Computed values

compound & symmetry & method & mass density ρ within the random phase approximation (RPA) [g/cm3] & expt. \\
\hline
tetragonal TiH2 & - & derived from the RPA on the volume (on r²SCAN's orbitals) & 3.86 & density = 3.779 g/cm³ (tetragonal, 79 K) \\
Al11O15N & Cm & derived from the RPA on the volume (on r²SCAN's orbitals) & 3.642 & - \\
CrB-type SrSi & Cmcm & derived from the RPA on the volume (on r²SCAN's orbitals) & 3.53 & density = 3.39 g/cm³ (CrB type (CaSi isotype), single crystal) \\
orthorhombic Co1 Ti1 Zr1 & Imma & derived from the RPA on the volume (on r²SCAN's orbitals) & 6.72 & - \\
bcc V & - & derived from the RPA on the volume (on r²SCAN's orbitals) & 6.14 & density = 5.96 g/cm³ (cubic) \\